compound  symmetry  case  functional  remark  result
Fe<sub>2</sub>Co<sub>2</sub>Ni  I4mm, No. 107  -  HSEsol  -  average DOS within approximately ±0.2 eV of the Fermi level 0.401 states/eV per atom; electron spin polarization in an energy window around E<sub>F</sub> -51.69 %; largest single-site spin moment (m<sub>max</sub>) 3.058 Bohr magnetons
NbF<sub>4</sub>  I4/mmm, No. 139  two-dimensional structure, 2-layer stack  rVV10  doubtful: the average over energy may be far from the value at the Fermi level itself, and can even change the other way  average DOS within approximately ±0.2 eV of the Fermi level 0.569 states/eV per atom